Computed values

Formula & Symmetry & Case & Theory & Remark & Maximum displacement of a host atom from its unrelaxed position [Å] \\
\hline
Zn4SeTe3 & P-43m & neutral Te interstitial, 32-atom cell & r2SCAN meta-GGA & - & 1.377 \\
RhLiSe$_2$ & P$\bar{3}$m1 & Rh$_{i}^{×}$, 36 atoms per supercell & r2SCAN meta-GGA & - & 0.339 \\
SnGe$_5$ & P2$_1$ & Ge$_{i}^{×}$, 24 atoms per supercell & r2SCAN meta-GGA & - & 1.463 \\
RuNi$_2$CaO$_6$ & R3 & He$_{i}^{×}$, 40 atoms per supercell & r2SCAN meta-GGA & - & 0.385 \\
Al$_2$Ga$_2$P$_3$As & Pm & Ga$_{i}^{×}$, 32 atoms per supercell & r2SCAN meta-GGA & - & 0.238 \\
Ba$_6$S$_5$Te & C2/m & H$_{i}^{×}$, 36 atoms per supercell & r2SCAN meta-GGA & - & 0.086 \\
SrCu12 & C2/m & neutral Sr interstitial, 26-atom cell & DFT (PBEsol) & - & 0.692 \\
InCd$_6$CuO$_8$ & P$\bar{4}$2m & Li$_{i}^{×}$, 32 atoms per supercell & DFT (PBEsol) & - & 0.727 \\
Sb3AsTe3 & C2/m & neutral Li interstitial, 42-atom cell & r²SCAN+D3(BJ) & - & 0.166 \\
PbC$_2$N$_2$S$_2$ & C2/c & N$_{i}^{×}$, 28 atoms per supercell & HSE06 hybrid DFT & - & 0.730 \\
BeO & P6$_3$/m & Be$_{i}^{×}$, 36 atoms per supercell & HSE06 hybrid DFT & - & 1.615 \\
TiHf$_2$Te$_6$ & R$\bar{3}$ & Cu$_{i}^{×}$, 36 atoms per supercell & r²SCAN+D3(BJ) & - & 0.054 \\
BiPt$_2$Sb & P$\bar{6}$m2 & Pt$_{i}^{×}$, 32 atoms per supercell & r2SCAN meta-GGA & - & 0.143 \\
Bi$_2$VZr$_3$Hf$_3$ & P31m & neutral native vanadium interstitial, 27 atoms per supercell & r2SCAN meta-GGA & - & 0.522 \\
RbLiSiF6 & P312 & neutral O interstitial, 27-atom cell & HSE06 hybrid DFT & - & 1.020 \\
Bi$_3$Pd$_2$Ba & R$\bar{3}$m & Bi$_{i}^{×}$, 24 atoms per supercell & r2SCAN meta-GGA & - & 0.583 \\
MgLi$_2$GeTe$_4$ & I$\bar{4}$ & Cu$_{i}^{×}$, 32 atoms per supercell & r2SCAN meta-GGA & - & 0.161 \\
YScCu & P31m & neutral Y vacancy, 27-atom cell & r2SCAN meta-GGA & - & 0.482 \\
BaCaSbBr & R-3m & neutral Sb interstitial, 32-atom cell & r2SCAN meta-GGA & - & 0.265 \\
TlFeS2 & C2/m & neutral Tl interstitial, 32-atom cell & r2SCAN meta-GGA & doubtful & 1.552 \\
durangite (AlNaAsO$_4$F) & - & Vac$_{F}^{×}$, 32 atoms per supercell & r2SCAN meta-GGA & - & 0.049 \\
AgLa$_2$Si & P2$_1$/m & Si$_{i}^{×}$, 32 atoms per supercell & r2SCAN meta-GGA & - & 2.571 \\
Mn$_2$ZrHf$_3$ & P4/mmm & Hf$_{i}^{×}$, 24 atoms per supercell & DFT (PBEsol) & - & 1.201 \\
AlIn$_4$As$_4$Sb & I$\bar{4}$m2 & As$_{i}^{×}$, 30 atoms per supercell & r2SCAN meta-GGA & - & 0.519 \\
RbClF & I4/mmm & Vac$_{F}^{×}$, 30 atoms per supercell & r2SCAN meta-GGA & - & 0.825 \\
Sn$_2$Cu$_4$Sc$_3$ & P31m & Vac$_{Sc}^{×}$, 27 atoms per supercell & r2SCAN meta-GGA & - & 0.372 \\
In6GaAlN8 & P3m1 & neutral N interstitial, 32-atom cell & r2SCAN meta-GGA & - & 0.521 \\
AuLaBaTe$_3$ & P2$_1$/m & Li$_{i}^{×}$, 24 atoms per supercell & DFT (PBEsol) & - & 2.271 \\
Sn$_4$Ni$_3$PdSr$_2$ & P$\bar{4}$m2 & Sn$_{i}^{×}$, 30 atoms per supercell & r2SCAN meta-GGA & - & 2.617 \\
Zr5TiZn6 & Cmmm & neutral Zn vacancy (next to 1 Ti, 6 Zn and 7 Zr), 36-atom cell & r2SCAN meta-GGA & - & 0.165 \\
K3Ta2PbO9 & P-3m1 & neutral Ta interstitial, 30-atom cell & r2SCAN meta-GGA & - & 1.957 \\
Ga5NAs4 & Imm2 & neutral Ga vacancy (next to 1 N), 30-atom cell & r2SCAN meta-GGA & - & 0.889 \\